Simulation summary

Ta$_{2}$PdS$_{4}$Se$_{2}$, substitutional As on the Se site (10-fold site) in a sheet, 25% As substitution by r²SCAN (remark: doubtful) => vacuum work function 5.21 eV